Simulation summary

TASK run on V_O–S complex near the a-HfO2/a-InGa3Zn2O8 interface, at a depth of 0.7 Å in amorphous InGa3Zn2O8 from interface 1 (remark: one site in one model; a metastable level in HSE06; the glass itself may hold the carrier; includes a wider rearrangement of the stack; the same calculation in HSE06 missed its lab check) finished: Fermi level above the amorphous InGa3Zn2O8 VBM at which charge states +2 and +1 have equal formation energy = 2.70 eV, Fermi level above the amorphous InGa3Zn2O8 VBM at which charge states +1 and 0 have equal formation energy = 0.69 eV
HISS run on near-interfacial V_O in an amorphous Al2O3/InGa3Zn2O8 bilayer, both layers amorphous, 3-coordinated site (all Al) in amorphous Al2O3, 4.0 Å away from interface 2 (remark: one site in one model; a metastable level in HSE06; the same calculation in HSE06 missed its lab check) finished: Fermi level above the amorphous InGa3Zn2O8 VBM at which charge states +1 and 0 have equal formation energy = 3.47 eV